hybrid DFT (HSE06) gives HfZr$_{2}$TiO$_{8}$ (Imm2) (remark: doubtful: it includes the strain energy of another functional's geometry) a ΔH$_{mix}$ relative to Hf$_{3}$TiO$_{8}$ (Immm) and Zr$_{3}$TiO$_{8}$ (Immm) of -0.390 meV atom⁻¹.